PBE gives TbFe2SiC in Cmcm a volume of 13.3 Å³/atom.
PBEsol predicts that TiNbN2 in C2/m (-1% biaxial strain in the (001) plane) has a lattice constant a of 13.10 Å, a lattice constant b of 2.994 Å, a lattice constant c of 6.146 Å, a density of 7.149 g/cm³, a mean distance to the nearest neighbour of 2.100 Å and a shortest distance from Ti to its first shell of neighbours of 2.074 Å.
PET-OMat-S (machine-learned potential) gives rhombohedral ordered In0.8Ga0.2P0.4Sb0.6 in R3m, rhombohedral (remark: without LO-TO splitting) a highest zone-center phonon of 321 cm-1.
SevenNet-l3i5 (machine-learned potential) gives tetragonal BLiS4Si in I-4, tetragonal a formation energy of -0.72 eV/atom.
r2SCAN predicts that orthorhombic ordered Si0.5Sn0.5 in Iba2, orthorhombic has a volume of 24.7 Å³/atom.
r2SCAN gives Ca3GeS in Pnma a hole mass (harmonic mean over directions) of 0.864 m_e and an energy relative to the Imma structure of -64.88 meV/atom.
LDA predicts that orthorhombic Cd4SeTe5Zn2 in Pmm2, orthorhombic (+2.4% (010) biaxial strain, out-of-plane dimension fixed) has a hole mass (harmonic mean over directions) of 0.087 m_e.
GFN1-xTB (tight binding) gives cubic In4N3P in P-43m, cubic a Vickers hardness (empirical estimate) of 3.681 GPa, a longitudinal speed of sound in a polycrystal of 4.322 km/s, a transverse speed of sound in a polycrystal of 2.082 km/s and an elastic Debye temperature of 258.2 K.